Compound  Space group  System  Functional  Remark  Result
CuTiS2  R3m  no spin  r²SCAN  -  E_f -1.11 eV per atom
Zr3PS4  C2/m  -  r²SCAN  -  incompressibility 56 GPa
Zr₅HgC₄  P3̄m1, trigonal  -  r²SCAN  -  V/N 15.2 Å³/atom
KGd₁₁BiCu₃O₂₄  P1, triclinic  -  HSE06  -  calculated bandgap energy 2.42 eV
SrTa₂O₆(100)  P4/mmm, tetragonal  on: cation  r²SCAN  -  energy of adsorption of H₂O at a metal or metalloid ion site -0.85 eV; energy of adsorption of NH₃ at a metal or metalloid ion site -1.12 eV; adsorption energy difference (H₂O minus NH₃) at a metal or metalloid cation site 0.27 eV
NbN(112̄0)  P6̄2m, hexagonal  -  r²SCAN  -  surface energy per unit area 2.82 J/m2
HfNb₂O₇  Pa3̄, cubic  -  r²SCAN  -  magnetization M 0.00 μ_B/atom
Rb₅Ba₃WSb₃O₁₆  P1, triclinic  -  HSE06  -  calculated bandgap energy 4.71 eV
Sc₃V₇C₈  R3̄m, rhombohedral  -  r²SCAN  -  V/N 10.7 Å³/atom
ZrRu₆AlC₂  Fm3̄m, cubic  -  HSE06  -  V/N 12.9 Å³/atom
BaRu₂Ga₆  I4/mmm, tetragonal  -  r²SCAN  -  shear modulus 45 GPa; tensile modulus 114 GPa
TiIrP(331)  F4̄3m, cubic  -  r²SCAN  may be polar  surface energy per unit area 2.08 J/m2